Calculated properties

We ran r2SCAN-D4/SMD//B3LYP-D4 on the cleavage of the Si–N bond in the silicon nitride model cluster Si(NH₂)(OH)₂-NH₂ by aqueous HF₂⁻ in the presence of NH₄⁺ (3 extra explicit H2O, [preassociated etchant] = 1 M, associative alternative to the lowest-energy path found) (remark: this method missed its lab check; ωB97M-V's Si-N barriers are far below those from measured etch rates) and found that its overall free-energy barrier ΔG‡ (25 °C, largest climb from the reactants or any earlier minimum) is 27.1 kJ mol⁻¹.
We ran DLPNO-CCSD(T)/CBS//B3LYP-D4 plus ωB97M-V/SMD solvation on Si-Si scission of SiH₂(NH₂)-SiH₃ by HF, aqueous phase, Si-rich SiN_x cluster model (3 extra explicit H2O, [etchant] = 1 M, associative pathway) (remark: this method missed its lab check; probably overstates the barrier, as another protonated group would leave first) and found that its overall free-energy barrier ΔG‡ (25 °C, largest climb from the reactants or any earlier minimum) is 93.3 kJ mol⁻¹ and its per-bond log10 TST rate (rate in s⁻¹) for 1 M etchant at T = 25 °C is -3.6.